DFT results

amorphous InGaO_x (In/Ga = 1/5), O atom (bonded to 1 In and 2 Ga at 1.80 to 2.08 Å), quenched sample no. 5, free of defects; HSE06 on r²SCAN geometries (remark: such values missed their lab check; a learned potential made the glass); C_Q(¹⁷O) 5.60 MHz